Computed values

Q: What does PW91 give for CrZn$_{3}$As$_{2}$Cl$_{2}$ (space group #35) (+4.5% [010]/[001] shear strain)?
A: The density of states N(E) averaged over approximately E$_{F}$ ± 0.2 eV is 0.228 states/eV per atom, the DOS spin polarization near E$_{F}$ is 95.39 % and the largest atomic spin magnetic moment is 3.694 Bohr magnetons.

Task: estimate the DFT-LDA result for TiSiC2 (space group P3m1) (-1% biaxial strain in the (0001) plane).
Answer: V/N 11 Å^3/atom

Task: estimate the LDA (VWN) result for RuCoPtAg (space group #47) (under 3 GPa pressure).
Answer: density of states N(E) averaged over approximately E$_{F}$ ± 0.2 eV 1.627 states/eV per atom, average v$_{F}$ 2.543 10⁵ m/s, DOS spin polarization near E$_{F}$ -18.12 % and largest atomic spin magnetic moment 1.451 Bohr magnetons

Task: estimate the Stillinger-Weber (force field) result for ZnCd$_{2}$Hg$_{3}$S$_{3}$Te$_{3}$ (space group #8) (+1% (001) biaxial strain).
Answer: V/N 29 Å^3/atom

Q: What does r²SCAN give for TaVMoO8 (space group Cm)?
A: The m$_{h}$* (harmonic average over directions) is 2.323 m_e.

Q: What does PBE+D3 give for ordered Al$_{0.5}$Ga$_{1.5}$O$_{3}$ (space group #146) (-0.8% (10$\bar{1}$0) biaxial strain) (remark: doubtful)?
A: The m$_{h}$* (harmonic average over directions) is 1.520 m_e.

Task: estimate the GGA-PBE result for Rb$_{2}$ScTa$_{2}$O$_{8}$ (space group #123).
Answer: V/N 17 Å^3/atom

Q: What does GGA-PBEsol give for ordered PtSi$_{0.25}$Ge$_{0.75}$ (space group #6) (remark: doubtful: it includes the strain energy of another functional's geometry)?
A: The formation energy from the elements is -0.3 eV per atom.

Task: estimate the PBE+D3(BJ) result for rhombohedral WS$_{2}$ (+2% (10$\bar{1}$0) biaxial strain).
Answer: strain energy 6.446 meV atom⁻¹ and mean in-plane normal stress in the tension-positive convention 2.819 GPa

Task: estimate the GGA-PBE result for GeSi$_{2}$N$_{4}$ (space group #9) (-2% (001) biaxial strain).
Answer: theoretical band-gap energy 3.4 eV

Task: estimate the CHGNet 0.3.0 (machine-learned potential) result for rock-salt SrTe (space group Fm-3m) (-1.2% biaxial strain in the (111) plane).
Answer: V/N 37 Å^3/atom

Task: estimate the revPBE result for IrCu (space group #166) (same cell size and shape as CoCu).
Answer: density of states N(E) averaged over approximately E$_{F}$ ± 0.2 eV 1.024 states/eV per atom and average v$_{F}$ 3.897 10⁵ m/s

Task: estimate the GFN1-xTB (tight binding) result for CuPt-ordered In2PAs (space group R3m).
Answer: V/N 27 Å^3/atom

Q: What does GGA-PBEsol give for a two-dimensional crystal of TiMoTe$_{4}$ (+1% uniaxial strain along the shortest lattice vector)?
A: The theoretical band-gap energy is 0.0 eV.

Q: What does PBE0@PBE give for a two-dimensional crystal of ordered MoS$_{0.5}$Se$_{1.5}$?
A: The theoretical smallest direct gap is 2.676 eV.

Task: estimate the GGA-PBEsol result for ordered Ge$_{0.2}$Si$_{0.8}$C (space group #82).
Answer: m$_{h}$* (harmonic average over directions) 0.469 m_e, polycrystalline shear modulus in the Voigt-Reuss-Hill approximation 179.4 GPa, VRH-averaged elastic modulus E 420.7 GPa, elastic stiffness coefficient c$_{11}$ 416.6 GPa and elastic stiffness coefficient c$_{12}$ 92.81 GPa

Task: estimate the DFT-LDA result for Al$_{2}$Te$_{3}$ (space group #146) (+3% [1$\bar{1}$00]/[0001] shear strain).
Answer: m$_{h}$* (harmonic average over directions) 0.426 m_e, strain energy 1.145 meV atom⁻¹ and shear stress σ$_{s}$ 0.402 GPa

Task: estimate the rev-vdW-DF2 result for Ti$_{2}$PtPdSi$_{4}$ (space group #6) (remark: doubtful: it includes the strain energy of another functional's geometry).
Answer: formation energy from the elements -0.4 eV per atom

Task: estimate the MACE-MPA-0 (machine-learned potential) result for SrGaAl$_{2}$As (space group #156).
Answer: V/N 24 Å^3/atom

Q: What does GGA-PBE give for Ge3Si3N8 (space group Cc) (+2% biaxial strain in the (010) plane)?
A: The lattice constant a is 8.247 Å, the unit-cell parameter b is 13.75 Å, the unit cell dimension c is 5.934 Å, the ρ is 4.089 g cm⁻³, the mean distance to the closest neighbouring atom is 1.793 Å and the min. Ge–1NN distance is 1.831 Å.

Q: What does GGA-PBE give for ScWMn$_{11}$ (space group #8)?
A: The total magnetic moment per atom is 0.0 μ_B/atom.

Task: estimate the PBE+U result for MgPb$_{3}$V$_{2}$O$_{9}$ (space group #8).
Answer: largest atomic spin magnetic moment 0.000 Bohr magnetons

Q: What does GGA-PBEsol give for NaPF$_{4}$ (space group #63)?
A: The electron band mass is 1.45 m_e.

Task: estimate the r²SCAN result for La$_{2}$Pb (space group #194).
Answer: density of states N(E) averaged over approximately E$_{F}$ ± 0.2 eV 1.627 states/eV per atom

Task: estimate the GGA-PBE result for Os$_{2}$InZn$_{4}$Ga (space group #166).
Answer: ρ 11.22 g cm⁻³, mean distance to the closest neighbouring atom 2.643 Å, lattice constant a 4.420 Å, unit cell dimension c 21.68 Å and average distance from the In site to its 8 nearest neighbors 2.762 Å

Q: What does GGA-PBE give for CuNiTe$_{2}$ (space group #166) (remark: doubtful: it includes the strain energy of another functional's geometry)?
A: The formation energy from the elements is 0.0 eV per atom.

Q: What does GGA-PBEsol give for Ag$_{2}$PdPbO$_{4}$ (space group #119)?
A: The V/N is 13 Å^3/atom.

Q: What does r²SCAN give for Th$_{2}$Co$_{17}$ (space group #166) (under uniaxial strain of +3% in the [11$\bar{2}$0] direction)?
A: The total magnetic moment per atom is 1.4 μ_B/atom.
Measurements on unstrained Th2Co17 (Th2Zn17 type, R-3m) find a saturation moment per atom of 1.27 μB (0 K).

Q: What does r²SCAN give for CuIn$_{2}$GeO$_{6}$ (space group #187) (-2.4% (0001) biaxial strain)?
A: The density of states N(E) averaged over approximately E$_{F}$ ± 0.2 eV is 0.084 states/eV per atom, the DOS spin polarization near E$_{F}$ is -35.25 %, the largest atomic spin magnetic moment is 0.773 Bohr magnetons, the strain energy is 10.44 meV atom⁻¹ and the mean in-plane normal stress in the tension-positive convention is -6.080 GPa.

Task: estimate the GGA-PBEsol result for Zr$_{2}$NbAl$_{9}$ (space group #12) (same cell size and shape as Ti$_{2}$NbAl$_{9}$).
Answer: density of states N(E) averaged over approximately E$_{F}$ ± 0.4 eV 0.300 states/eV per atom

Q: What does PET-OMAD-S (machine-learned potential) give for KMgAs (space group #129) (-1.5% (100) biaxial strain)?
A: The wavenumber of the lowest-lying optical phonon at the Brillouin zone centre (negative if imaginary) is 101.3 1/cm.

Task: estimate the r²SCAN result for ZrNi6Si6 (space group P6/mmm) (+1.5% uniaxial strain along [0001]).
Answer: lattice constant a 4.895 Å, unit cell dimension c 7.636 Å, ρ 6.413 g cm⁻³, mean distance to the closest neighbouring atom 2.389 Å, min. Zr–1NN distance 2.634 Å and longest Zr bond length in the first coordination shell 3.112 Å